Simulation summary

Task: estimate the harmonic transition-state theory on optB88-vdW//rev-vdW-DF2 result for the reaction CC(C)O* → CCO* + C* on Ru(10-15) (remark: the same calculation in rev-vdW-DF2 missed its lab check on barriers).
Answer: log10 of the forward rate constant in s⁻¹ (200 °C) 5.3, log10 of the forward rate constant in s⁻¹ (300 °C) 6.7, log10 of the forward rate constant in s⁻¹ (400 °C) 7.8 and log10 of the backward rate constant in s⁻¹ (300 °C, per site at unit coverages) 0.4

Task: estimate the harmonic transition-state theory on r²SCAN+rVV10//rev-vdW-DF2 result for the reaction BH3* + F* → BH2* + HF* on Mo(111) (remark: the same calculation in rev-vdW-DF2 missed its lab check on barriers).
Answer: log10 of the forward rate constant in s⁻¹ (200 °C, per site at unit coverages) -1.2, log10 of the forward rate constant in s⁻¹ (300 °C, per site at unit coverages) 1.4, log10 of the forward rate constant in s⁻¹ (400 °C, per site at unit coverages) 3.1 and log10 of the backward rate constant in s⁻¹ (300 °C, per site at unit coverages) 11.8